First-principles data

| Compound | Space group | Method | Result |
|---|---|---|---|
| Sb2OS2 | Cmc21 | HISS+SOC | calculated smallest direct gap 1.226 eV |
| Mg₂Cd₃S₄Se | Imm2 | HSE06 | volume 25.0 Å³/atom |